Calculated properties

formula	space group	theory	B_0 [GPa]	observed
VOF3 (vanadium(V) oxyfluoride)	#88	r2SCAN meta-GGA	14	-
ThB4 (thorium tetraboride)	#127	r2SCAN meta-GGA	204	-
KMgI3	Pnma	r2SCAN+rVV10	20	-
BiO2 (bismuth tetroxide)	#15	r2SCAN+rVV10	93	-
Cr3N	C2221	r2SCAN meta-GGA	125	-
Pt3NaO6	#65	DFT (PBEsol)	184	-
ZnIn4Bi2	I4/mmm	r2SCAN meta-GGA	32	-
Nb6V4O11	P-3m1	r2SCAN+U	209	-
In5Se2S4	#166	r2SCAN+rVV10	44	-
Ra3SnS	Pnma	r2SCAN meta-GGA	25	-
BaCuO2	Cmcm	r2SCAN+U	80	BaCuO2 (Im-3m): bulk modulus 114 GPa
ordered Cu2Te2.5Se0.5	#59	r2SCAN meta-GGA	58	-